1. zirconium silicide Zr$_{2}$Si in I4/mcm, tetragonal, (100)-oriented single crystal, current direction [001], completely diffuse boundary scattering at the surfaces: r2SCAN + a Boltzmann size-effect model (remark: not checked against measurements; its bulk resistivity comes from a calculation that missed its lab check) film resistivity ρ at t = 5 nm, T = 295 K 18.2 μΩ·cm, film resistivity ρ at t = 10 nm, T = 295 K 14.9 μΩ·cm, film resistivity ρ at t = 20 nm, T = 295 K 13.3 μΩ·cm